According to PBEsol, ferroelectric orthorhombic hafnia (biaxial ε∥ = -2%, (001) plane) has a total energy per atom referenced to zero strain of 13.60 meV atom⁻¹ and a mean in-plane stress σ∥ (positive = tensile) of -10.19 GPa. At the PET-OMAD-S+D3(BJ) (machine-learned potential) level, tetragonal lanthanum vanadate (uniaxial strain ε = +1% along [001]) shows a total energy per atom referenced to zero strain of 0.972 meV atom⁻¹ and a uniaxial tensile stress (negative in compression) of 2.029 GPa. At the r²SCAN level, Li2SrGeS2Se2 (C2) (biaxial ε∥ = +2%, (001) plane) shows a total energy per atom referenced to zero strain of 4.717 meV atom⁻¹ and a mean in-plane stress σ∥ (positive = tensile) of 1.624 GPa. At the PBEsol level, CdCs2S2 (Ibam) (biaxial ε∥ = -1.6%, (010) plane) shows a total energy per atom referenced to zero strain of 2.249 meV atom⁻¹ and a mean in-plane stress σ∥ (positive = tensile) of -0.679 GPa. According to LDA, HfCdCu2Se2Te2 (Fmm2) (biaxial ε∥ = +0.5%, (001) plane) has a total energy per atom referenced to zero strain of 0.218 meV atom⁻¹ and a mean in-plane stress σ∥ (positive = tensile) of 0.304 GPa. At the TM level, Al2MgSe4 (I-42m) (biaxial ε∥ = +3%, (001) plane) shows a total energy per atom referenced to zero strain of 10.60 meV atom⁻¹ and a mean in-plane stress σ∥ (positive = tensile) of 2.218 GPa. At the r²SCAN level, 2H-indium arsenide (biaxially strained by -4.5% in the (0001) plane, cell otherwise fixed) shows a total energy per atom referenced to zero strain of 56.74 meV atom⁻¹ and a mean in-plane stress σ∥ (positive = tensile) of -7.773 GPa. According to PET-OMAD-S (machine-learned potential), ZnSiN2 (I-42d) (+1% biaxial strain in the (001) plane) has a total energy per atom referenced to zero strain of 1.673 meV atom⁻¹ and a mean in-plane stress σ∥ (positive = tensile) of 2.617 GPa. At the r²SCAN level, AlGa3P2Sb2 (Cmm2) (uniaxial strain ε = +3% along [001]) shows a total energy per atom referenced to zero strain of 5.682 meV atom⁻¹ and a uniaxial tensile stress (negative in compression) of 2.546 GPa. At the PET-OMAD-S (machine-learned potential) level, aluminum monoxycarbide (I-42d) (uniaxial strain ε = -1% along [100]) shows a total energy per atom referenced to zero strain of 0.230 meV atom⁻¹ and a uniaxial tensile stress (negative in compression) of -0.729 GPa. At the HSE12s level, Pb2SSe (C2/m) (biaxial ε∥ = -3%, (001) plane) shows a total energy per atom referenced to zero strain of 17.80 meV atom⁻¹ and a mean in-plane stress σ∥ (positive = tensile) of -3.554 GPa. At the r²SCAN level, Be5STe4 (R3m) (biaxial ε∥ = -1%, (10-10) plane) shows a total energy per atom referenced to zero strain of 1.889 meV atom⁻¹ and a mean in-plane stress σ∥ (positive = tensile) of -1.468 GPa. According to r²SCAN, AgCs5Cl4 (I4/mmm) ([001] axis strained by +1.6%, remaining dimensions unchanged) has a total energy per atom referenced to zero strain of 0.945 meV atom⁻¹ and a uniaxial tensile stress (negative in compression) of 0.406 GPa. At the CHGNet 0.3.0 (machine-learned potential) level, CsSrH2F (P4/mmm) (+3% biaxial strain in the (001) plane) shows a total energy per atom referenced to zero strain of 5.612 meV atom⁻¹ and a mean in-plane stress σ∥ (positive = tensile) of 1.318 GPa. According to MACE-MPA-0 (machine-learned potential), NiAs-type BaO (P63/mmc) (-2% biaxial strain in the (11-20) plane) has a total energy per atom referenced to zero strain of 6.512 meV atom⁻¹ and a mean in-plane stress σ∥ (positive = tensile) of -2.412 GPa. According to MACE-MPA-0 (machine-learned potential), sodium cadmium phosphate (I-4) (biaxial ε∥ = -3%, (100) plane) has a total energy per atom referenced to zero strain of 6.607 meV atom⁻¹ and a mean in-plane stress σ∥ (positive = tensile) of -2.235 GPa. At the PBEsol level, LaSr2NaSe4 (P2/m) (biaxial ε∥ = -0.5%, (001) plane) shows a total energy per atom referenced to zero strain of 0.333 meV atom⁻¹ and a mean in-plane stress σ∥ (positive = tensile) of -0.376 GPa. According to PBEsol, Li3TaSe2Te2 (Cmm2) (+1.5% uniaxial strain along [010]) has a total energy per atom referenced to zero strain of 0.239 meV atom⁻¹ and a uniaxial tensile stress (negative in compression) of 0.163 GPa. According to PBEsol+D3, γ-H4NBr (P4/nmm) ([100] axis strained by +1.5%, remaining dimensions unchanged) has a total energy per atom referenced to zero strain of 0.333 meV atom⁻¹ and a uniaxial tensile stress (negative in compression) of 0.703 GPa. According to rMS-RPBEl, tetragonal strontium hafnate (I4/mcm) (biaxial ε∥ = +3%, (001) plane) has a total energy per atom referenced to zero strain of 21.32 meV atom⁻¹ and a mean in-plane stress σ∥ (positive = tensile) of 8.087 GPa. At the PET-OMat-S (machine-learned potential) level, SnV2 (I4/mmm) (biaxial ε∥ = +1%, (100) plane) shows a total energy per atom referenced to zero strain of 2.145 meV atom⁻¹ and a mean in-plane stress σ∥ (positive = tensile) of 2.151 GPa. At the PET-OMat-S (machine-learned potential) level, Sn2CdMgP2As2 (P1) (uniaxial strain ε = -1.5% along [100]) shows a total energy per atom referenced to zero strain of 0.830 meV atom⁻¹ and a uniaxial tensile stress (negative in compression) of -0.649 GPa. At the PBEsol level, InSc3N4 (P4/mmm) (uniaxial strain ε = +1.5% along [001]) shows a total energy per atom referenced to zero strain of 2.224 meV atom⁻¹ and a uniaxial tensile stress (negative in compression) of 4.082 GPa. According to GFN1-xTB (tight binding), titanium triselenide (P21/m) ([010], [100] shear strain component = +1.2%) (remark: doubtful) has a total energy per atom referenced to zero strain of 0.148 meV atom⁻¹ and a τ of 0.199 GPa.